Within RPBE, GeH2 adsorbed on bare Cu(111) (coverage 1.14 per nm², intact) (remark: the same calculation in r2SCAN+rVV10 missed its lab check; at best metastable, as a reacted form is lower in r2SCAN+rVV10) is found to have an energy of adsorption, negative when adsorption is favorable of -1.78 eV.